BeO (F-43m, No. 216) by r2SCAN's harmonic phonons → zero-point shift of the gap at a fixed lattice, with r2SCAN's phonons -699 meV, shift of the gap at 300 K at a fixed lattice, with r2SCAN's phonons -727 meV